{"formula": "trigonal BaCd2P2", "sg": "P-3m1", "xc": "GGA-PBEsol", "elastic stiffness constant C33 [GPa]": 101.4, "elastic stiffness constant C44 [GPa]": 33.56, "isotropic Poisson ratio (VRH)": 0.246, "longitudinal wave velocity of the polycrystalline aggregate [km s⁻¹]": 4.359, "speed of sound (shear waves, polycrystal) [km s⁻¹]": 2.529, "elastic-constant Debye temperature TD [K]": 285.9}
{"formula": "rhombohedral cadmium chloride (CdCl2)", "sg": "R-3m", "xc": "optB88-vdW", "elastic stiffness constant C33 [GPa]": 26.79, "elastic stiffness constant C44 [GPa]": 7.75, "isotropic Poisson ratio (VRH)": 0.305}
{"formula": "rhombohedral Cu2ClBr", "sg": "R-3m", "xc": "GGA-PBEsol", "elastic stiffness constant C33 [GPa]": 72.71, "elastic stiffness constant C44 [GPa]": 17.95, "isotropic Poisson ratio (VRH)": 0.413, "longitudinal wave velocity of the polycrystalline aggregate [km s⁻¹]": 3.768, "speed of sound (shear waves, polycrystal) [km s⁻¹]": 1.450, "elastic-constant Debye temperature TD [K]": 189.8}
{"formula": "tetragonal calcium selenogallate (CaGa2Se4)", "sg": "I-4", "xc": "GGA-PBEsol", "elastic stiffness constant C33 [GPa]": 25.65, "elastic stiffness constant C44 [GPa]": 16.86, "isotropic Poisson ratio (VRH)": 0.272, "longitudinal wave velocity of the polycrystalline aggregate [km s⁻¹]": 3.261, "speed of sound (shear waves, polycrystal) [km s⁻¹]": 1.824, "elastic-constant Debye temperature TD [K]": 205.2}
{"formula": "rhombohedral GaAlP2", "sg": "R3m", "xc": "GGA-PBE", "elastic stiffness constant C33 [GPa]": 162.9, "elastic stiffness constant C44 [GPa]": 43.34, "isotropic Poisson ratio (VRH)": 0.244, "empirically predicted hardness HV [GPa]": 7.409, "longitudinal wave velocity of the polycrystalline aggregate [km s⁻¹]": 6.779, "speed of sound (shear waves, polycrystal) [km s⁻¹]": 3.943}
{"formula": "BaSrF4", "sg": "P4/mmm", "xc": "LDA", "elastic stiffness constant C33 [GPa]": 137.8, "elastic stiffness constant C44 [GPa]": 34.35, "isotropic Poisson ratio (VRH)": 0.325, "longitudinal wave velocity of the polycrystalline aggregate [km s⁻¹]": 5.161, "speed of sound (shear waves, polycrystal) [km s⁻¹]": 2.628, "elastic-constant Debye temperature TD [K]": 343.4}
{"formula": "trigonal InAlP2", "sg": "P3m1", "case": "lattice fixed to that of GaAlP2", "xc": "GGA-PBEsol", "elastic stiffness constant C33 [GPa]": 201.2, "elastic stiffness constant C44 [GPa]": 24.02}
{"formula": "rhombohedral Pb2TeS", "sg": "R-3m", "xc": "GGA-PBE", "elastic stiffness constant C33 [GPa]": 65.39, "elastic stiffness constant C44 [GPa]": 39.25, "isotropic Poisson ratio (VRH)": 0.258, "longitudinal wave velocity of the polycrystalline aggregate [km s⁻¹]": 3.215, "speed of sound (shear waves, polycrystal) [km s⁻¹]": 1.837, "elastic-constant Debye temperature TD [K]": 193.4}